crystal	symmetry	functional	average volume per atom [Å³/atom]
Al1 Sc2 Ti1	Pbcm, no. 57	DFT (r2SCAN)	20.2